compound	symmetry	case	functional	net magnetic moment μ [Bohr magnetons per atom]
CoW	Pm-3m	on the lattice of CoFe	LDA	0.00
MnBeO₂	I-42d, tetragonal	with the lattice vectors of BeCdO₂	mBJ	1.25